Computed values

Task: estimate the DFT-r2SCAN result for Nb4Pt (C2/m, monoclinic).
Answer: intraband plasma frequency 4.78 eV, Fermi-surface rms average of v_F 4.43 ×10⁵ m/s, ρλ 10.2 ×10⁻¹⁶ Ω m², minimum plasma frequency 4.56 eV, largest principal value of ω_p 5.13 eV and ρλ product along the best axis 8.87 ×10⁻¹⁶ Ω m²

Task: estimate the r2SCAN+U shifted to the HSE06 gap result for Mn2P3O10 (P-1, triclinic).
Answer: computed absorption edge offset above E_g 0.09 eV, E_onset (direct absorption, α = 10/μm) 2.77 eV, optical absorption coefficient for vertical transitions at a wavelength of 589 nm 0.00 per μm and theoretical maximum power conversion efficiency of a 0.5 μm thick solar cell from direct absorption 10.0 %

Task: estimate the DFT-r2SCAN result for Nb8V2Mo (C2/m).
Answer: N_4d(E_F) of Nb in states/(eV·Nb atom) 0.87, N_3d(E_F) of V in states/(eV·V atom) 1.22 and N_4d(E_F) of Mo in states/(eV·Mo atom) 0.54

Task: estimate the DFT-r2SCAN result for Fe5NiRh2 (I4/mmm, tetragonal).
Answer: real relative permittivity (n² − k²) at 633 nm 1.7 and imaginary part of the dielectric constant at a wavelength of 633 nm 21

Q: What does r2SCAN+rVV10 give for SrAu2Bi2 (I4/mmm, tetragonal)?
A: The density is 10.8 g cm⁻³.

Q: What does DFT-HSE06 give for ZrNi2Si2 (I4/mmm, tetragonal)?
A: The computed band gap E_g is 0.0 eV.

Task: estimate the DFT-r2SCAN result for LaNi2Al2 (Fddd, orthorhombic).
Answer: ΔH_f -0.5 eV atom⁻¹

Q: What does r2SCAN+rVV10 shifted to the HSE06 gap give for C15H13N3O2S (P-1, triclinic)?
A: The long-wavelength refractive index is 1.95, the ε_∞ is 3.80, the 589 nm refractive index is 2.20, the birefringence in the long-wavelength limit is 0.555, the optical anisotropy Δn (589 nm) is 1.037 and the E_onset (direct absorption, α = 1/μm) is 2.36 eV.

Task: estimate the DFT-r2SCAN result for MgZr2Mn (P4/mmm, tetragonal).
Answer: stiffness matrix element C11 136 GPa, stiffness matrix element C12 31.6 GPa, stiffness matrix element C13 43.1 GPa, stiffness matrix element C33 124 GPa, stiffness matrix element C44 56.9 GPa and stiffness matrix element C66 18.9 GPa

Q: What does DFT-r2SCAN give for AgCuIn2Sn2S8 (Imm2, orthorhombic)?
A: The energy above the convex hull is 9 meV per atom, the atomization energy per atom is 3.55 eV atom⁻¹, the density is 4.88 g cm⁻³ and the formation energy with SOC is -0.566 eV atom⁻¹.

Task: estimate the DFT-r2SCAN result for TiTaS3 (P2_1/m, monoclinic).
Answer: R at λ = 450 nm 33 %, R at λ = 550 nm 32 %, R at λ = 633 nm 32 % and R at λ = 650 nm 33 %

Q: What does DFT-r2SCAN give for Ba4Cr2TaS9 (P321, trigonal)?
A: The computed volume deformation potential of the minimum direct band gap is 0.63 eV, the d ln M/d ln V is 0.47 and the modulus of hydrostatic compression is 53.0 GPa.